compound; symmetry; case; theory; remark; result
the fcc Cu(111) / 4 atomic planes of CsCl-type NiAl(110) / fcc Cu(111) junction; -; listed from the bottom up, matched at 16:8:16 surface cells, strained by up to 3.3%, each crystal's close-packed rows turned from the last one's by 10° then 10°, the two leads aligned; r²SCAN; an idealized interface; "interlayer spacing (between the NiAl and the upper Cu) 2.17 Å; shortest Al-Cu distance (between the NiAl and the upper Cu) 2.37 Å; shortest Ni-Cu distance (between the NiAl and the upper Cu) 2.38 Å"
WC; P-6m2; vacancy-mediated migration of Cu, substitutional on the W site, paired with a W vacancy, chemical potentials limited by the elemental phases or spontaneous vacancy formation, competing compounds neglected; RPBE on r2SCAN geometries; "the same calculation in r2SCAN missed its lab check; diffusion in real samples may be far faster"; "activation energy of diffusion with equilibrium vacancies (W-rich) 8.65 eV; activation energy of diffusion with equilibrium vacancies (C-rich) 8.24 eV"
a Ge dangling bond (backed by three Ge) near the interface of HfO2 on Ge(001); -; 0.7 Å into the Ge from interface 2, the lower (001) face of Ge against HfO2, total charge +1, reaction: Ge-H + H on an anion → bare Ge + H2; r²SCAN; "one path at one site in one model; the end was held apart, and is no minimum; the H2 is bound to the site; a doubtful saddle; no saddle lies above both ends; not checked against measurements"; reverse barrier 0.00 eV
amorphous SiO2 surface with 4.1 OH groups per nm²; -; "band of the torsion of OH bonded to Si (mixed with the symmetric N-C stretch of CH3 bonded to N; the higher in wavenumber of 2 such; one mode per cell) at the reacting site after the step O-H* + SiMe2(NMe2)2 → O-SiMe(NMe2)2* + CH4, cell covering 1.5 square nanometres"; rev-vdW-DF2; "such values missed their lab check in r2SCAN+rVV10; one small patch, and a learned potential made the glass; the product may have lower forms"; harmonic wavenumber 905 cm-1
the reaction CH3CH2OH* + F* → CH3CH2O* + HF* on Mo(110); -; -; harmonic transition-state theory on r2SCAN+rVV10//rev-vdW-DF2; "the same calculation in rev-vdW-DF2 missed its lab check on barriers; a lower minimum lies just before the saddle"; "log10 of the forward rate constant in s⁻¹ (200 °C, per site at unit coverages) 8.5; log10 of the forward rate constant in s⁻¹ (300 °C, per site at unit coverages) 9.4; log10 of the forward rate constant in s⁻¹ (400 °C, per site at unit coverages) 9.9"
amorphous In-Zn oxide (In:Zn = 5:1); -; "O atom (bonded to 3 In and 1 Zn; to 2 In and 2 Zn without the defect; 2.86 Å from the defect) at an O vacancy holding one H (charge +1; as H on metal; the missing O was bonded to 4 In and 1 Zn; nearest metals Zn at 1.9 Å, In at 2.4 Å, In at 2.6 Å, In at 2.8 Å and In at 2.8 Å)"; r²SCAN; "not checked against measurements; a learned potential made the glass; without the cell's charged background, about 0.2 eV higher per unit of positive charge; with the core hole its sign may differ"; "initial-state O 1s binding-energy shift (relative to its element's mean in the defect-free film) -0.14 eV; initial-state O 1s binding-energy shift (relative to the same atom without the defect) -0.03 eV"
the aqueous half-reaction [Fe(NH2OH)(H2O)5]³⁺ + e⁻ ⇌ [Fe(NH2OH)(H2O)5]²⁺; -; ligand, in any protonation state: hydroxylamine; r2SCAN-D4/SMD//B3LYP-D4 with 12 explicit outer waters; the method's mean absolute error on like measurements is 0.30 V; standard reduction potential vs SHE 0.33 V
WF2Cl2 → WF2Cl + Cl (gas phase); -; -; CCSD(T)//ωB97X-D3(BJ); not checked against measurements; bond dissociation energy at 0 K 3.62 eV
MnP-type NiSi(010) capped with a thin melt-quenched Si3N4 layer; -; surface cell of 114 Å², layer of 49 atoms/nm², ensemble average over 2 samples; r²SCAN; a learned potential made the layer; "mean Ni-N bond length between added atoms and the substrate 2.17 Å; mean Ni-Si bond length between added atoms and the substrate 2.37 Å; mean Si-N bond length between added atoms and the substrate 1.78 Å; mean Si-Si bond length between added atoms and the substrate 2.48 Å"
the gas-phase reaction Ta(NtBu)(NEtMe)3 → Ta(NtBu)H(NEtMe)2 + MeN=CHMe; -; -; transition-state theory on r2SCAN-D4//PBE0-D3(BJ); not checked against measurements; "log10 of the high-pressure rate constant in s⁻¹ (200 °C) -6.5; log10 of the high-pressure rate constant in s⁻¹ (300 °C) -3.0; log10 of the high-pressure rate constant in s⁻¹ (400 °C) -0.6"
N on O's site in amorphous In-Ga oxide (In:Ga = 1:2); -; mean over 3 sites with 3 Ga around the replaced O; HSE06; "a learned potential made the glass; not checked against measurements, and a related check on crystals missed; a single hole may be bound too weakly"; effective correlation energy U 0.05 eV
amorphous InGaZnO_x (In/Ga/Zn molar ratio 3/2/1); -; Zn atom (bonded to 4 O at 1.94 to 2.13 Å), defect-free, melt-quenched sample 1; r2SCAN with semicore states; "such values missed their lab check; a learned potential made the glass"; quadrupole coupling C_Q of ⁶⁷Zn 27.9 MHz
wurtzite GaN; P63mc; Pd incorporated on the Ga sublattice, most favourable atomic arrangement for each defect charge; r²SCAN; not checked against measurements; "relaxation volume (charge -1, Fermi level at the valence band top) 6.5 Å³; relaxation volume (charge -1, Fermi level at the conduction band bottom) 0.8 Å³; slope of the formation energy with tensile biaxial strain in the (001) plane (charge -1, Fermi level at the valence band top) -113 meV/%; slope of the formation energy with tensile strain under uniaxial stress along [100] (charge -1, Fermi level at the valence band top, minimum over orientations) -51 meV/%; slope of the formation energy with tensile strain under uniaxial stress along [100] (charge -1, Fermi level at the valence band top, maximum over orientations) -32 meV/%"
adsorbed Co monomer on Si(100)-(2×1) with one H at each end of every surface dimer; -; not restricted to non-reactive adsorption; r2SCAN+rVV10; "this method missed its lab check; it reacts with the surface, and a lower structure may well be missing"; binding energy against the free atom (positive if bound) 3.49 eV
free pair of neutral bromine and lutetium atoms; -; most stable electronic state found, E = 0 for the dissociated atoms; scalar-relativistic LDA; not checked against measurements; "interaction energy (0.35 Å apart) 8528.0 eV; interaction energy (0.4 Å apart) 5786.3 eV; interaction energy (0.45 Å apart) 4066.0 eV; interaction energy (0.5 Å apart) 2926.2 eV; interaction energy (0.6 Å apart) 1544.5 eV; interaction energy (0.7 Å apart) 853.4 eV"
a free-standing (001) film of 8 cation layers cut from monoclinic (P21/c) ZrO2; -; bare; r2SCAN+rVV10; not checked against measurements; "surface energy (mean of both faces) 1.83 J/m²; energy relative to the bulk monoclinic (P21/c) phase 383.9 meV per cation; magnitude of the difference between its faces' vacuum levels 0.00 eV"
gas-phase reaction V(O)H3 → V(O)H2 + H; -; -; r2SCAN-D4//PBE0-D3(BJ); not checked against measurements; bond dissociation enthalpy at 298 K 223.8 kJ/mol
InGaZnO4; P2/m; F on O's site next to Li on Zn's site, Ga and Zn ordered in rows, charge +1, spin 1/2, on the O site with 3 In and 1 Zn at a mean 2.12 Å, about Cs symmetry; DD-PBE0 on HSE06 geometries; -; "net spin on all the F atoms 0.00 electrons; net spin on all the Ga atoms -0.02 electrons; net spin on all the In atoms 0.00 electrons; net spin on all the Li atoms 0.00 electrons; net spin on all the O atoms 1.01 electrons; net spin on all the Zn atoms 0.01 electrons"
Pb (single atom) / free-standing pristine 1L 1H-MoS2; -; -; r2SCAN+rVV10; this method missed its lab check; "binding energy (at its deepest site, against the free atom, positive if bound) 1.11 eV; energy relative to the free atom (at the transition state for passing through) 6.00 eV; energy relative to bulk Pb (at its deepest site) 1.99 eV; energy relative to bulk Pb (at the transition state for passing through) 9.10 eV"
H_O (one H on an O site) in amorphous In-Ga-Zn oxide with In:Ga:Zn = 1:2:1; -; q = 0, H–Ga = 1.58 and 1.99 Å, nearest O at 2.66 Å from H; r²SCAN; a learned potential made the glass; Bader charge of H -0.43 e
the reaction C2H6* → C2H5* + H* on Si-terminated PtSi(011) (axes b < a < c); -; -; rev-vdW-DF2; not checked against measurements; reaction energy (each species adsorbed separately) -1.07 eV
formation of the RuF2(NH2)⁺/F⁻ ion pair in electron collisions with free RuF3(NH2) molecules; -; -; CCSD(T)//ωB97X-D3(BJ); "not checked against measurements; a ground state's spin is unsure; spin-contaminated"; thermochemical threshold energy at 0 K 9.02 eV
aqueous oxidation of the Si-Si bond of SiH2-SiH2 in the ring SiH2(SiH2)5 (a cluster model of amorphous silicon) by HO2⁻; -; 3 more waters included explicitly, 1 mol dm⁻³ etchant, oxidation proceeds stepwise; r2SCAN-D4/SMD//B3LYP-D4; this method missed its lab check; "Gibbs energy barrier at 25 °C (largest rise from the reactants or any minimum reached first) 34.0 kJ/mol; log10 of the Eyring rate per bond in s⁻¹ (25 °C, 1 mol/L of etchant) 6.8"
β-Si3N4; P63/m; Ge incorporated on the N sublattice, charge -2, spin 1/2, on the N site with 3 Si at a mean 1.74 Å, about Cs symmetry, nucleus: N with 3 Si at 1.74 to 1.75 Å, 2.67 Å from the atom with the most spin; HSE06; this charge is never the stable one; "isotropic ¹⁴N hyperfine coupling a 2.79 MHz; axial ¹⁴N hyperfine coupling b (A∥ = a + 2b) 1.00 MHz; quadrupole coupling eQVzz/h of ¹⁴N -2.11 MHz; field-gradient asymmetry η 0.14; net spin on the atom (in its Voronoi cell) 0.033 electrons; net s spin on the atom (in its PAW sphere) 0.001 electrons"
surface reaction IrF4_ads → IrF3_ads + F_ads on IrAl(110), Al/Ir termination; -; -; optB88-vdW//rev-vdW-DF2; "the same calculation in rev-vdW-DF2 missed its lab check; the saddle has no imaginary mode on a rigid slab; further bonds break past the saddle"; activation barrier from the adsorbed reactant 0.67 eV
Al vacancy on Al-terminated D023 Al3Zr(112); -; unreconstructed surface, lowest-energy termination; RPBE + transition-state theory with r2SCAN vibrations; the same calculation in r2SCAN missed its lab check on pure metals' adatoms; "log10 of the defect's own diffusion coefficient in cm²/s at 300 °C (along [-110]) -6.9; log10 of the surface mass-transport diffusivity δD in cm³/s at 100 °C (along [-110], stoichiometric crystal) -33.1; log10 of the surface mass-transport diffusivity δD in cm³/s at 300 °C (along [-110], stoichiometric crystal) -24.8; log10 of the surface mass-transport diffusivity δD in cm³/s at 400 °C (along [-110], stoichiometric crystal) -22.5"
Sn_1 on Ru(0001); -; no chemical reaction with the support; r2SCAN+rVV10; this method missed its lab check; binding energy against the free atom (positive if bound) 4.70 eV
clean Si(001)-2×1 terminated by a monolayer of Ge; -; "reaction In (second layer) + Ge (top layer) → In (top layer) + Ge (second layer) (direct exchange between the top two layers; the two bonded atoms swap places directly, with no adatom or vacancy to help), cell cross-section 2.36 nm² parallel to the surface"; r2SCAN+rVV10; not checked against measurements; "activation barrier 0.77 eV; reverse barrier 1.48 eV"
gas-phase reaction GaMe2(nPr) → GaMe2 + nPr; -; -; a collision-limit estimate on r2SCAN-D4//PBE0-D3(BJ); not checked against measurements; "log10 of an upper bound on the high-pressure rate constant in s⁻¹ (200 °C) -10.8; log10 of an upper bound on the high-pressure rate constant in s⁻¹ (300 °C) -5.6; log10 of an upper bound on the high-pressure rate constant in s⁻¹ (400 °C) -1.9"
bare Si0.5Ge0.5(100), with buckled dimers (p(2×2)); -; "C atom (in C2H6Al; bonded to 3 H and Al, and to Si of the surface) of reacted AlMe3 (split into C2H6Al (on Ge and Si) and CH3 (on Si)), coverage 0.82 per nm²"; PBEsol ΔSCF on r2SCAN+rVV10 geometries; "not checked against measurements; one random arrangement of the alloy; other products may be lower"; core-level C 1s binding-energy shift (relative to C bonded to 3 H and Al in gaseous AlMe3) 0.36 eV
orthorhombic Hf0.5Zr0.5O2(100) film on an amorphous SiO2 substrate; -; "O atom (bonded to 2 Hf at 2.10 to 2.31 Å and 2 Zr at 2.13 to 2.25 Å; 2.8 Å into the orthorhombic Hf0.5Zr0.5O2 from the interface) in a stack"; HSE06; "one small model of the interface; the alloy is an ordered stand-in"; intrinsic-atomic-orbital (IAO) charge of O (ground state) -0.81 e
Al2O3 in the amorphous state; -; reaction Al-O + NH3 → Al-NH2 + H-O of one molecule with one Al-O bond, representative scissile bond of 1.77 Å, attacked Al center 4-fold coordinated by O, departing O 3-fold by Al, angled 115° and 118° from that bond; r2SCAN on r2SCAN+rVV10 geometries; "the same calculation in r2SCAN+rVV10 missed its lab check on reaction energies; a learned potential made the glass; other bonds change too; the search is unsure in glasses with a metal; the attacked bond doesn't fully break"; reaction energy (from the free gas and the empty glass, negative if favourable) 2.34 eV